Computed values

The point defect V_Si (q = 0) (site 2 of 3) in Si (space group C2/m, no. 12) (54-site supercell) was studied in DFT-r2SCAN, where its mean outward shift of the defect site's first shell of neighbours equals -0.110 Å and its largest shift of a host atom equals 0.356 Å.
An ultrathin sheet of zinc molybdenum fluoride ZnMoF6 (space group C2/m, no. 12) (1-layer-thick film) was studied in HSE03, where its electron affinity equals 5.65 eV.
Within DFT-HSE06, the point defect V_C (q = 0) (next to 4 Si) in SnSi4C (space group Cm, no. 8) (36-atom cell, μi = μi(pure element)) (remark: doubtful: it includes the strain energy of another functional's geometry) is found to have a formation energy of 0.59 eV.
Cl substituting for O in Bi2O2Te (space group I4/mmm) (1 in 10) was studied in DFT-PBEsol, where its substitution energy equals 2.38 eV.